Calculated properties

La2ScAlO6 (space group Pm, no. 6)
functional: PBEsol
remark: doubtful
orientationally averaged effective hole mass (harmonic average): 1.690 m0